DFT results

Sr₂AuN(0 0 1) [Cmcm]
functional: DFT-r2SCAN
surface energy: 0.51 J/m2

TaSb₃O₇(1 0 0) [P1̄]
functional: r²SCAN+rVV10
surface energy: 0.51 J/m2

ZnAu₂O₄(0 0 1) [I4₁/amd]
functional: r²SCAN+U
remark: may be polar
surface energy: 0.81 J/m2

Sr₃MgZn₃(1 0 7) [Imm2]
functional: DFT-r2SCAN
remark: perhaps lowered by a distortion
surface energy: 0.54 J/m2